Calculations on fluorine at the oxygen position in BNbO4 in #216 (1 in 16) with GGA-PBEsol yield a substitutional energy of 1.6 eV.

Calculations on antimony at the selenium position in ZnIr2Se4 in #141 (1 in 16) with GGA-PBEsol yield a substitutional energy of 1.1 eV.

Calculations on tin at the aluminum position in Nb6PtAl in #200 (1 in 4) with r²SCAN yield a substitutional energy of 0.4 eV.

With GGA-PBEsol, we obtain for tin at the indium position (4-fold site) in Ba2Mg4In3Ga in #21 (1 in 9) a substitutional energy of -0.5 eV.